Calculated properties

Task: estimate the LAK on r2SCAN geometries result for β-phase Ga$_2$O$_3$ (C2/m) at a doping level of 1.6×10²¹ cm⁻³ (H substituting for 2.78% of the O atoms) (charge-neutral periodic doping, site bonded to 3 gallium atoms (1 tetrahedral), cell fixed to the undoped r2SCAN lattice, dopant site symmetry m, no spin-orbit interaction) (remark: the same calculation in HSE06 missed its lab check; another form is close in energy, and other methods may prefer it).
Answer: Drude optical mass parallel to a for the undoped host bands rigidly filled with the same number of conduction electrons 0.498 m0, optical (conductivity) effective mass of electrons in the b direction (undoped host, RBA, same carrier density) 0.478 m0 and electron optical effective mass perpendicular to both a and b from the rigid bands of the pristine host at equal carrier density 0.475 m0